Calculated properties

| compound | space group | case | theory | result |
|---|---|---|---|---|
| Ca2Ir3Si | R-3m | - | r2SCAN | lattice constant a 5.494 Å; lattice constant c 11.84 Å |
| CaMgSn | P4/nmm | As on the Sn site, 1 in 8 | r2SCAN | lattice constant a 4.591 Å; lattice constant c 7.672 Å; mean distance from the doped site to its 9 nearest neighbours 3.134 Å; change in volume per atom -1.874 % |
| TaV2SnS8 | P2/m | Al on the vanadium site (site 2 of 2), 1 in 4 | r2SCAN+D3(BJ) | lattice constant a 6.082 Å; lattice constant b 3.461 Å; lattice constant c 11.47 Å; mean distance from the doped site to its 6 nearest neighbours 2.427 Å; change in volume per atom 1.229 % |
| La5NO2S4 | P-1 | As substituting for N, 1 in 4 | HSE06 | lattice constant a 4.136 Å; lattice constant b 8.249 Å; lattice constant c 16.70 Å; mean distance from the doped site to its 4 nearest neighbours 2.749 Å; change in volume per atom 2.692 % |